[PBEsol] In3Al2As4Sb (R3m): atomic volume = 27 Å^3/atom
[PET-OMat-S (machine-learned potential)] Cu3Sb (I4/mmm, no. 139): atomic volume = 15 Å^3/atom